DFT results

With transition-state theory on rev-vdW-DF2//r²SCAN+rVV10, we obtain for the reaction [C4H10O3Si]H* + Ru(EtCp)2 → [C4H10O3Si]Ru(EtCp)* + EtCpH (Ru(EtCp)2 = bis(ethylcyclopentadienyl)ruthenium) at a full inhibitor layer of butyltrihydroxysilane (bound by Si(nBu)(OH)3 → SiC4H11O3* + H*; 2.8 per nm²), less one molecule per cell, on SiOCH, modeled as methylated amorphous SiO2 with 2.8 Si-CH3 and 1.4 OH per nm² (1.45 nm² slab cell, gas phase at 10 Pa) (remark: not checked against measurements; one patch of a glass that a learned potential made; the separated products may be too high; the slab may have a lower form; with estimated vibrations) an Ea for desorption of the gaseous product (Arrhenius, 250 °C) of 1.19 eV and a log10[k_des(product) (s⁻¹)] at 250 °C of 7.8.
With transition-state theory on ωB97M-V//r²SCAN+rVV10, we obtain for the reaction O-H* + Hf(OiPr)4 → O-Hf(OiPr)3* + iPrOH (Hf(OiPr)4 = tetraisopropoxohafnium) on a-Al2O3 (7.2 OH/nm²) (2.22 nm² slab cell, gas phase at 10 Pa) (remark: not checked against measurements; an upper limit; one patch of a glass that a learned potential made; the slab has a lower form) an Ea for desorption of the gaseous product (Arrhenius, 250 °C) of 0.68 eV and a log10[k_des(product) (s⁻¹)] at 250 °C of 11.4.
With transition-state theory on optB88-vdW//r²SCAN+rVV10, we obtain for the reaction Si-H* + HfCp2Me2 → Si-Hf(C5H5)2Me* + CH4 (HfCp2Me2 = bis(cyclopentadienyl)dimethylhafnium) on H-passivated Si(100)-2×1 with each dimer atom bonded to one H (1.18 nm² slab cell, gas phase at 10 Pa) (remark: not checked against measurements) an Ea for desorption of the gaseous product (Arrhenius, 250 °C) of 0.15 eV and a log10[k_des(product) (s⁻¹)] at 250 °C of 11.1.
Calculations on the reaction O-H* + WF6 → O-WF5* + HF on a-HfO2 (6.7 OH/nm²) (1.19 nm² slab cell, gas phase at 10 Pa) with transition-state theory on optB88-vdW//r²SCAN+rVV10 (remark: not checked against measurements; one patch of a glass that a learned potential made) yield an Ea for desorption of the gaseous product (Arrhenius, 250 °C) of 0.62 eV and a log10[k_des(product) (s⁻¹)] at 250 °C of 10.2.
Calculations on the reaction C5H9O2* + H2O → tBuCOOH + OH* at a full inhibitor layer of pivalic acid (bound by tBuCOOH → C5H9O2* + ½ H2; 3.4 per nm²) on pristine Cu(111) (1.48 nm² slab cell, gas phase at 10 Pa) with transition-state theory on rev-vdW-DF2//r²SCAN+rVV10 (remark: r2SCAN+rVV10 missed its lab check on layers' densities and losses) yield an Ea for desorption of the gaseous product (Arrhenius, 250 °C) of 0.72 eV and a log10[k_des(product) (s⁻¹)] at 250 °C of 10.9.
Calculations on the reaction N-H* + MoOF4 → N-MoOF3* + HF on amorphous Si3N4 with surface densities of 4.3 NH2 and 4.3 NH per nm² (1.16 nm² slab cell, gas phase at 10 Pa) with transition-state theory on optB88-vdW//r²SCAN+rVV10 (remark: not checked against measurements; its edge-sharing tetrahedra may be unusually reactive; one patch of a glass that a learned potential made; the slab has a lower form; with estimated vibrations) yield an Ea for desorption of the gaseous product (Arrhenius, 250 °C) of 0.47 eV and a log10[k_des(product) (s⁻¹)] at 250 °C of 9.8.
Calculations on the reaction Ru(cymene)(chd) → Ru(cymene)* + chd (with one of the surface's OH pulled off it and onto the Ru in the product's settled form; Ru(cymene)(chd) = (1,3-cyclohexadiene)(p-cymene)ruthenium) on Cu2O(100) with 5.6 bridging OH per nm² (a model of copper's native oxide) (1.43 nm² cell, gas at 10 Pa) with transition-state theory on r²SCAN+rVV10 (remark: not checked against measurements; with estimated vibrations) yield an Ea for desorption of the gaseous product (Arrhenius, 250 °C) of 0.75 eV, a log₁₀ of the Arrhenius prefactor for desorption of the gaseous reaction product, in s⁻¹, at 250 °C of 16.0 and a log10[k_des(product) (s⁻¹)] at 250 °C of 8.8.
With transition-state theory on optB88-vdW//r²SCAN+rVV10, we obtain for the reaction C2H3O2* → CH3* + CO2 at a full inhibitor layer of acetic acid (bound by AcOH → C2H3O2* + ½ H2; 5.6 per nm²) on bare TiN(100) (1.78 nm² cell) (remark: r2SCAN+rVV10 missed its lab check on layers' densities and losses; with estimated vibrations) an Ea for desorption of the gaseous product (Arrhenius, 250 °C) of 0.58 eV and a log10[k_des(product) (s⁻¹)] at 250 °C of 10.5.
With transition-state theory on HSE06-D3(BJ)//r²SCAN+rVV10, we obtain for the reaction OH* + aniline → NHPh* + H2O on hydroxylated (0001) surface of hexagonal La2O3 with 10.0 OH groups per nm² (1.20 nm² slab cell, gas phase at 10 Pa) (remark: not checked against measurements; the slab has a lower form; the surface has many forms, and lower ones may exist) an Ea for desorption of the gaseous product (Arrhenius, 250 °C) of 1.30 eV and a log10[k_des(product) (s⁻¹)] at 250 °C of 4.3.
With transition-state theory on rev-vdW-DF2//r²SCAN+rVV10, we obtain for the reaction [C2H5O]* + MoOCl4 → Cl* + [C2H5O]MoOCl3 at a full inhibitor layer of ethanol (bound by EtOH → C2H5O* + ½ H2; 6.7 per nm²) on pristine W(110) (1.48 nm² slab cell, gas phase at 10 Pa) (remark: not checked against measurements; each molecule is taken to wait as the bound ion; other bonds change too; with estimated vibrations) an Ea for desorption of the gaseous product (Arrhenius, 400 °C) of 1.12 eV and a log10[k_des(product) (s⁻¹)] at 400 °C of 10.9.
With transition-state theory on r²SCAN+rVV10, we obtain for the reaction [C4H10O3P]H* + Ru(EtCp)2 → [C4H10O3P]Ru(EtCp)* + EtCpH (Ru(EtCp)2 = bis(ethylcyclopentadienyl)ruthenium) at a full inhibitor layer of butylphosphonic acid (bound by BuPO3H2 + OH* → PC4H10O3* + H2O; 4.5 per nm²), less one molecule per cell, on hydroxylated ZrO2(-111) in the monoclinic phase, with 4.5 bridging OH/nm² (1.33 nm² slab cell, gas phase at 10 Pa) (remark: not checked against measurements; the reference layer relaxed to a lower form; with estimated vibrations) an Ea for desorption of the gaseous product (Arrhenius, 250 °C) of 1.15 eV, a log₁₀ of the Arrhenius prefactor for desorption of the gaseous reaction product, in s⁻¹, at 250 °C of 16.3 and a log10[k_des(product) (s⁻¹)] at 250 °C of 5.2.
With transition-state theory on HSE06-D3(BJ)//r²SCAN+rVV10, we obtain for the reaction O-H* + Mo(NtBu)2(NMe2)2 → O-Mo(NtBu)2(NMe2)* + HNMe2 (Mo(NtBu)2(NMe2)2 = bis(tert-butylimido)bis(dimethylamido)molybdenum) on a-Ta2O5 (4.7 OH/nm²) (1.27 nm² slab cell, gas phase at 10 Pa) (remark: not checked against measurements; a lower, reacted state exists; an upper limit; one patch of a glass that a learned potential made; the slab has a lower form) an Ea for desorption of the gaseous product (Arrhenius, 250 °C) of 0.80 eV and a log10[k_des(product) (s⁻¹)] at 250 °C of 10.6.